Calculated properties

Ge dangling bond with mixed back-bonding (two Si, one Ge) near SiO$_2$-covered relaxed Si$_{0.25}$Ge$_{0.75}$(001), 1.4 Å into the Si0.25Ge0.75 from interface 1, total charge 0, reaction: Ge• + HF → Ge-F + H by RPBE (remark: one path at one site in one model; the released atom ends up bonded, not free; not checked against measurements) → initial-state energy on the reaction path, measured from the bare neutral dangling bond and isolated HF 0.24 eV, ΔE$_{TS}$ vs. DB⁰ + HF(g) 1.73 eV, asymptotic reaction energy (separated reactants to separated products) 1.67 eV